Calculated properties

We ran r2SCAN+rVV10 on K2TeO4 (potassium tellurate) [P21/c, No. 14] and found that its magnetization M is 0.00 Bohr magnetons per atom. We ran Boltzmann equation in r2SCAN on BeZn3S4 [R3m, No. 160] and found that its coherence fraction κC/(κP + κC) at room temperature from r2SCAN BTE calculations is 2.00 %, its ratio of κL in the most conductive direction to that in the least conductive at room temperature (Boltzmann transport, r²SCAN) is 1.15, its lattice contribution to the thermal conductivity along the least conducting axis at room temperature, calculated by solving the BTE with the r²SCAN functional is 16.82 W/(m·K), its mean fractional phonon linewidth at room temperature from r²SCAN Boltzmann transport calculations is 1.20 % and its average κL (r2SCAN, 300 K) is 18.5 W/(m·K).